Computed values

ordered In₀.₆Al₀.₄As₀.₈P₀.₂ [Imm2] / DFT (PBE) / mean electron effective mass: 0.04 electron masses
Sc5GaN6 [C2/m] / DFT (PBE) (remark: doubtful: the gap is so narrow that the bands may be inverted) / mean electron effective mass: 0.24 electron masses
ordered Cd₀.₄Zn₀.₆S₀.₈Se₀.₂ [R3m] / DFT-LDA / mean electron effective mass: 0.11 electron masses
3R-molybdenum diselenide / DFT-LDA / mean electron effective mass: 0.54 electron masses [experimental value: MoSe2 (P63/mmc): electron mass = 0.8 m_e (monolayer)]
copper(I) iodide [P4/nmm], two-dimensional (2D) nanosheet, 2 layers / GLLB-SC / mean electron effective mass: 0.31 electron masses
WMoS3Te [Pmn21] / PBE+D3(BJ) / mean electron effective mass: 0.59 electron masses
ordered GaTe₀.₅Se₀.₅ [R3m], two-dimensional (2D) nanosheet, 1 layer / PBE+D3(BJ) / mean electron effective mass: 0.16 electron masses
ordered GaAl₀.₅In₀.₅O₃ [R3] / DFT (PBE) / mean electron effective mass: 0.24 electron masses
ordered Sn₀.₁Ge₀.₁Si₀.₈ [P1] / DFT (PBEsol) (remark: doubtful) / mean electron effective mass: 0.26 electron masses
ordered Cs₀.₅Rb₀.₅NaBeF₄ [P3] / PBEsol+D3(BJ) / mean electron effective mass: 0.58 electron masses
GeC₂O₆ [C222] / DFT (PBE) / mean electron effective mass: 0.74 electron masses
3R-molybdenum disulfide [R3m], two-dimensional (2D) nanosheet, 1 layer / r²SCAN+rVV10 / mean electron effective mass: 0.47 electron masses
ordered AlAs₀.₈Sb₀.₂ [R3m] / DFT (PBEsol) / mean electron effective mass: 0.32 electron masses
ordered Cs₀.₇₅K₀.₂₅Cl [Pm-3m] / DFT (PBE) / mean electron effective mass: 0.45 electron masses
Mg₃In₂SiO₈ [Cm] / DFT (PBE) / mean electron effective mass: 0.30 electron masses
ordered Na₀.₇₅Li₀.₂₅H [Pm-3m] / DFT (PBE) / mean electron effective mass: 0.64 electron masses
Sr2HfZrS2O4 [I4/m] / BLYP / mean electron effective mass: 0.58 electron masses
InAlGaAs₃ [C222₁] / DFT (PBEsol) / mean electron effective mass: 0.04 electron masses
MoSeTe, two-dimensional (2D) nanosheet / DFT-LDA (remark: doubtful) / mean electron effective mass: 0.58 electron masses
ordered W₀.₅Mo₀.₅Se₂ [C2/m] / PBE+D3(BJ) (remark: doubtful) / mean electron effective mass: 0.50 electron masses
ordered Ga₀.₂₅Al₀.₇₅As [Cc] / DFT (PBEsol) (remark: doubtful) / mean electron effective mass: 0.10 electron masses
BiSbSe₂I₂ [P2₁/m] / PBE+D4 / mean electron effective mass: 0.28 electron masses
CdCl2 [R-3m] / r2SCAN meta-GGA / mean electron effective mass: 0.38 electron masses
LiSbO2 [P4mm], sheet, 2 layers / DFT-LDA / mean electron effective mass: 0.37 electron masses
PbCaZrTiO₆ [I-4] / DFT (PBE) (remark: doubtful) / mean electron effective mass: 1.02 electron masses
Na4CuPdF8 [P-1] / r2SCAN meta-GGA (remark: doubtful) / mean electron effective mass: 8.13 electron masses
GaAl₃B₂AsP₅ [Cm] / r²SCAN+rVV10 / mean electron effective mass: 0.31 electron masses
InGaS2 [P63mc], sheet, 1 layer / rVV10 / mean electron effective mass: 0.21 electron masses
Zn₂PBr [P3m1] / r²SCAN+D3(BJ) (remark: doubtful: the gap is so narrow that the bands may be inverted) / mean electron effective mass: 0.22 electron masses
ordered InSe₀.₅S₀.₅ [P3m1], two-dimensional (2D) nanosheet, 4 layers / PBE+D3(BJ) / mean electron effective mass: 0.17 electron masses
SrMgO₄ [P2₁/c] / DFT (PBEsol) / mean electron effective mass: 1.18 electron masses
ordered Na₀.₅Li₀.₅Ta₀.₅Nb₀.₅O₃ [R3] / DFT (PBEsol) / mean electron effective mass: 1.23 electron masses